DFT results

Q: What does r2SCAN give for Mg-substituted 4H-SiC (P63mc, 6.25% of C atoms replaced, dopant density 3.0×10²¹ cm⁻³) (periodic array of neutral dopants, site beside 4 Si (quasi-cubic), at the undoped r2SCAN lattice, site symmetry 1) (remark: not checked against measurements; the structure may be peculiar to so small a cell; another form is close in energy, and other methods may prefer it)?
A: The average bond length around Mg is 2.333 angstrom, the distance from Mg to its closest neighboring atom is 2.208 angstrom, the max. Mg NN distance is 2.689 angstrom, the displacement of the Mg atom from its ideal lattice site is 1.21 angstrom, the average first-nearest-neighbor (1NN) distance at the host site prior to substitution is 1.887 angstrom and the mean lattice strain Δa/a on cell relaxation is 1.369 %.